First-principles data

* clean Ru(0001) vs. SiOCH modelled as methylated a-SiO2 with 2.8 Si-CH3/nm² and 1.4 OH/nm², initial uptake of RuO4 after the inhibitor butyl(dimethylamino)dimethylsilane (100 Pa; a full layer wherever it stays), 10 Pa precursor partial pressure: transition-state theory on optB88-vdW//r2SCAN+rVV10 (no better than guessing on published processes) (remark: r2SCAN+rVV10 missed its lab check on sticking probabilities; first steps on ideal surfaces, not a film's selectivity; one patch of a glass that a learned potential made; the slab may have a lower form; this approach missed its lab check on selectivity; uptake on Ru(0001) may be too high; uptake on SiOCH may be too low) log10[uptake rate on Ru(0001) / uptake rate on SiOCH] at 150 °C 8.9, log10[uptake rate on Ru(0001) / uptake rate on SiOCH] at 250 °C 7.9